DFT-PBEsol run on GaInO3 II, F-on-O substitution (4-fold site), 5.56% F finished: lattice parameter along the a axis = 3.340 Å, unit cell dimension c = 12.23 Å, average nearest-neighbor distance at the 4-coordinate dopant site = 2.278 Å, volume change per atom = 2.084 %
HSE06@PBE run on lead(II) selenide (Cmcm), free-standing 2D crystal, 1 layer finished: ionization energy = 4.74 eV
GW (G₀W₀@PBE) run on Al3In3AsP5 (Cm) finished: theoretical band gap E_g = 2.18 eV
DFT-PBEsol run on BC2N (Pmm2), neutral B vacancy defect, 32-atom cell finished: mean radial shift ⟨Δr⟩ of the defect's first neighbours (negative if inward) = 0.042 Å, largest atomic shift in the host crystal = 0.110 Å
DFT-r2SCAN run on AgInSe2 (P4/nmm), (100) surface, 5.9 Å film finished: density of states N(E) averaged over approximately E_F ± 0.2 eV = 0.573 states/eV per atom
DFT-PBE run on InScS3 (Cm), (0 1 0)-oriented surface, 3.8 Å film finished: CBM depth below vacuum = 4.23 eV
SevenNet-l3i5+D3(BJ) (machine-learned potential) run on AgSO3F (C2/m), sheet, 1 layer finished: cleavage energy E_cl = 0.31 J/m²
DFT-PBEsol run on NiCoFe (I4mm), (1 0 0)-oriented surface, 4.9 Å film finished: density of states N(E) averaged over approximately E_F ± 0.2 eV = 1.212 states/eV per atom, spin polarisation in the vicinity of the Fermi level = -69.43 %, largest atomic spin magnetic moment = 2.790 μ_B
DFT-PBE run on Pt2SSe2Te (Cm), neutral Te-on-Pt antisite (next to 1 S, 3 Se and 2 Te), 36-atom cell, from the pure elements (remark: doubtful: it includes the strain energy of another functional's geometry) finished: defect formation enthalpy ΔH_f = 2.15 eV
DFT-PBEsol run on Zn6Se2STe3 (P31m) finished: cell volume per atom = 24.5 Å³/atom
DFT-PBE run on hexagonal Laves phase Al2Hf, (10-10)-oriented surface, 9.1 Å film finished: surface energy σ = 1.68 J/m²
HSE06@PBE run on zinc-blende MgSe (F-43m), (110) surface, 16.8 Å film finished: theoretical min. direct gap = 3.659 eV [experimental value: bulk MgSe (zinc blende, F-43m): band gap 4.05 eV (300 K)]